With r2SCAN+rVV10, we obtain for an isolated Al atom adsorbed on graphene at +1.5% biaxial strain a distance to the closest C atom at the energetically most favorable site of 2.54 Å, a height above the topmost atom of the clean surface at the most stable adsorption site of 2.07 Å, a Bader charge at the lowest-energy site of 0.84 e and an abs(m_s) of the adatom from Hirshfeld partitioning, lowest-energy adsorption site of 0.00 Bohr magnetons.

With r2SCAN, we obtain for an O atom (neighbours Ga at 1.83 Å (which has 3 O), Ga at 1.84 Å (4 O), Zn at 2.03 Å (4 O); 3.08 Å from the defect) at an O vacancy holding one H (charge 0; as H on metal; the missing O was bonded to 1 In, 1 Ga and 1 Zn; nearest metals In at 1.5 Å, Ga at 1.8 Å, Zn at 2.2 Å, Zn at 3.4 Å and Zn at 3.5 Å) in low-density a-InGaZnO4 model with ρ = 5.24 g·cm⁻³ (remark: a learned potential made the glass; this form is never the stable one in HSE06) a l = 0 component of the spin population in the atom's PAW augmentation sphere of 0.009 electrons and an α minus β p-electron population in the atom's PAW sphere of 0.052 electrons.

Calculations on a free-standing 1.86 nm thick (101) film of Ru2Al3 (I4/mmm) (31 atomic layers, both faces Al-terminated and cut 0.58 Å above the next Al layer, 300 K, current along [010], by projection on atomic spheres) with r2SCAN yield a fraction of the ballistic conductance carried by layer 7 from the top (Al) of 0.7 %, a fraction of the ballistic conductance carried by layer 8 from the top (Ru) of 6.8 %, a fraction of the ballistic conductance carried by layer 9 from the top (Ru) of 6.0 %, a fraction of the ballistic conductance carried by layer 10 from the top (Al) of 0.7 %, a fraction of the ballistic conductance carried by layer 11 from the top (Al) of 0.3 % and a fraction of the ballistic conductance carried by layer 12 from the top (Al) of 0.7 %.

With PBEsol ΔSCF on r2SCAN+rVV10 geometries, we obtain for a surface Hf atom (bonded to 6 O, and to F of the adsorbate; 1.6 Å below the adsorbate-free surface's top heavy atom) beside intact adsorbed SiMe3F on hydroxylated m-HfO2(-111) with terminal and bridging OH coverages of 2.3 and 2.3 nm⁻² (coverage = 0.76/nm2) (remark: its lab check passed, but had no case like this; its calibration, in a metal, may not carry over; at best metastable, as a reacted form is lower; less sure for a transition metal in a compound) an E_B(Hf 4f7/2) (adsorbate-free surface E_vac = 0, calibrated to one experimental line) of 21.31 eV.